Simulation summary

With r²SCAN, we obtain for a (110)-cut slab of IrCo2Al (approximately 7 Å thick) (remark: doubtful: the cell isn't fully relaxed) a net magnetic moment of 1.02 μB per atom.
With LDA, we obtain for a (010)-oriented orthorhombic RbAgH2Br4 surface (I222, no. 23) (t_film = 12.1 Å) an electron affinity of 2.94 eV.
Calculations on the (100) surface of In2GaAl2As5 (C2) (18.5 Å film) with LDA yield an ionization potential of 4.83 eV.
Calculations on a (11-20)-oriented trigonal IrCu3Al6 surface (P3m1, no. 156) (t_film = 6.2 Å) with LDA (remark: doubtful: it includes the strain energy of another functional's geometry) yield a surface energy of 1.71 J/m².
Calculations on tetragonal BaLa3 (P4/mmm, no. 123) with PBEsol yield a density of states within about 0.2 eV of the Fermi level of 1.465 states/eV per atom, a mean Fermi velocity of 3.179 10⁵ m/s, a shear modulus (Hill average) of 13.72 GPa, a Young's modulus (Hill average) of 33.54 GPa, an elastic constant C11 of 48.54 GPa and an elastic constant C12 of -1.42 GPa.
With PBEsol, we obtain for a (010)-oriented orthorhombic BaSrCdAs2 surface (Cmc2_1, no. 36) (t_film = 8.7 Å) a surface energy of 0.66 J/m².
With MACE-MPA-0 (machine-learned potential), we obtain for a (001)-oriented orthorhombic CaCuP2 surface (Cmcm, no. 63) (t_film = 12.8 Å) (remark: doubtful: the cells may differ in a second way, such as a distortion that only some of them made, so their differences needn't come from the stated change) a surface energy of 0.30 J/m².
With r²SCAN+rVV10, we obtain for tetragonal Mg8S6TeSe (I-42m, no. 121) a mean electron effective mass of 0.31 electron masses.
Calculations on RaCd2P2 (P-3m1) with PET-MAD-S 1.6 (machine-learned potential) yield a formation energy of -0.62 eV per atom.
With LDA, we obtain for a V_{Se}⁰ center in orthorhombic CoSeBr (Pmmn, no. 59) (24-atom supercell) a density of states within about 0.4 eV of the Fermi level of 0.906 states/eV per atom, a spin polarisation near the Fermi level of -6.92 %, a net spin moment of the cell of 2.257 μB and a largest spin moment on one atom of 1.369 μB.
With r²SCAN, we obtain for the (11-20) surface of InBSb2 (P3m1) (4.0 Å film) an electron affinity of 4.22 eV.
With PBEsol, we obtain for cubic MnPtCuAl (F-43m, no. 216) a lowest optical phonon at the zone centre (negative if imaginary) of 113.0 cm⁻¹.